Calculated properties

| Crystal | Symmetry | Case | Functional | Result |
|---|---|---|---|---|
| CaIn2As2O7 | R32 | - | HSE12 | C13 29.90 GPa; C33 60.44 GPa; C44 7.82 GPa; polycrystalline Poisson's ratio ν (Hill average) 0.386 |
| CoNiGe2(010) | Pmn21 | 5.3-Å-thick slab | DFT-PBEsol | calculated electronic band gap 0.00 eV |
| ReSTe | P-1 | free-standing 2D crystal, number of layers: 3 | rVV10 | calculated direct band gap 0.830 eV |
| CrGeO4 | I41md | neutral vacant Ge site, 36-atom supercell, referenced to the pure elements | DFT-PBEsol | formation enthalpy 5.98 eV |